{"formula": "amorphous InGaZnO_x (In/Ga/Zn molar ratio 2/1/2)", "case": "In atom (with a share of the trapped electrons; neighbours O at 2.16, 2.20, 2.25, 2.27 and 2.28 Å; nearest metal Ga at 2.98 Å; 1.94 Å from the defect) at an O vacancy (charge 0; the missing O was bonded to 2 In and 2 Zn; nearest metals Zn at 1.6 Å, Zn at 1.7 Å, In at 1.9 Å, In at 2.6 Å and Ga at 3.4 Å)", "xc": "r2SCAN meta-GGA", "remark": "a learned potential made the glass", "additional s electron count in the atom's sphere compared with its defect-free value": 0.04}
{"formula": "pyrrole adsorbed on amorphous SiO2 with 4.1 OH per nm²", "case": "coverage 0.69 per nm², intact", "xc": "HSE06-D3//r2SCAN+rVV10", "remark": "the same calculation in r2SCAN+rVV10 missed its lab check; one small patch, and a learned potential made the glass; the surface is metastable, as it has a lower form", "adsorption energy E_ads (negative = exothermic) [eV]": -0.83}